Calculated properties

formula & space group & method & vacuum work function [eV] \\
\hline
Ca$_2$Pt$_7$InP$_3$(1 1 4) slab & I-4m2, no. 119 & DFT-r2SCAN & 4.49 \\